4H-SiC (space group P63mc), Be on Si's site next to F on C's site, in its lowest form at each charge / hybrid DFT (HSE06) (remark: not checked against measurements) / Ω_rel for q = -1 with EF at the valence-band maximum 2.2 Å³ / relaxation volume in charge state -1 with the Fermi level at the conduction band minimum 1.8 Å³ / linear strain dependence of the formation energy under in-plane biaxial tension on (001), defect charge -1, Fermi level pinned at the valence band edge 65 meV/% / rate of change of the formation energy with uniaxial-stress tensile strain along [100], q = -1, Fermi energy at the valence band edge, lowest value over orientations -38 meV/% / maximum strain derivative of the defect formation energy over orientations, uniaxial tension along [100], charge state -1, Fermi level at the VBM 153 meV/%